the reaction SiClOH* → SiOH* + Cl* on Si-terminated tetragonal WSi2(112)
functional: optB88-vdW//rev-vdW-DF2
remark: not checked against measurements
energy change of the surface reaction, each species adsorbed on its own: -0.06 eV

Ta(CH3O)* + CH3O* formation from Ta(CH3O)2* on the (10-11) plane of ε-TaN with a terminating N layer
functional: rev-vdW-DF2
remark: this method missed its lab check
activation energy (Ea) relative to the adsorbed reactant state: 0.89 eV

gas-phase dissociative electron attachment e⁻ + Ir(acac) → Ir⁻ + acac, acac: acetylacetonato
functional: PBE0-D3(BJ)//ωB97X-D3(BJ)
remark: not checked against measurements
thermodynamic threshold energy at 0 K: 1.73 eV

a free-standing (111) film of 5 cation layers cut from monoclinic (P21/c) ZrO2, at +1.5% biaxial strain, bare
functional: r2SCAN+rVV10
remark: not checked against measurements; the k-mesh can miss a band edge
average ionization potential of the two surfaces: 7.04 eV
electron affinity referenced to the mean vacuum level of the two surfaces: 2.82 eV
calculated band-gap energy (counting any surface states): 4.21 eV